Simulation summary

formula; space group; functional; shear modulus [GPa]; Young's modulus [GPa]
Ru2Ge3; Pbcn; r2SCAN; 105; 264